A Zn atom (bonded to 4 O; 3.47 Å from the defect) at an O vacancy holding one H (charge +1; as H on metal; the missing O was bonded to 3 Ga and 1 Zn; nearest metals Ga at 2.1 Å, Zn at 2.2 Å, Ga at 2.4 Å, Ga at 2.5 Å and Ga at 3.1 Å) in low-density amorphous InGaZnO4 (5.53 g/cm³) was studied in r2SCAN (remark: such values missed their lab check; a learned potential made the glass; the structure isn't a minimum in HSE06; the sign means little, as η is near 1), where its C_Q (e²qQ/h) of ⁶⁷Zn equals -18.6 MHz and its quadrupolar asymmetry parameter ηQ equals 0.94.